Calculated properties

According to vdW-DF2, Ti2PSn [P63/mmc, hexagonal] has an elastic constant C33 of 136.0 GPa, an elastic constant C44 of 71.82 GPa, a Poisson's ratio (Hill average) of 0.309, a longitudinal speed of sound in a polycrystal of 5.116 km/s, a transverse speed of sound in a polycrystal of 2.687 km/s and an elastic Debye temperature of 332.0 K.

At the DFT (PBEsol) level, Ga4As3Bi [P-43m] (+1.5% shear strain between [001] and [110]) shows a mean distance to the nearest neighbour of 2.513 Å.